First-principles data

Formula, Space group, Functional, Magnetic moment [μB/atom]
In3IrLa4, "P4/mmm, No. 123", r²SCAN, 0.02